{"formula": "O vacancy near the amorphous Al2O3/amorphous In3GaZn2O8 interface", "case": "0.6 Å into the amorphous In3GaZn2O8 from interface 2, total charge 0, reaction: the O vacancy + H2 → 2 H on its cations", "xc": "DFT-r2SCAN", "remark": "one path at one site in one model; more than one step, with one saddle converged; a lower spin state wasn't relaxed; not checked against measurements", "ETS relative to neutral site + H2(g) [eV]": 0.98}
{"formula": "an O vacancy near the interface of amorphous SiO2 on amorphous InGaZnO4 (model 2)", "case": "1.3 Å into the amorphous InGaZnO4 from interface 2, total charge 0, reaction: the O vacancy + H2 → 2 H on its cations", "xc": "r2SCAN+rVV10", "remark": "one path at one site in one model; an end point may not be fully relaxed; more than one step, with one saddle converged; not checked against measurements", "ETS relative to neutral site + H2(g) [eV]": 1.53}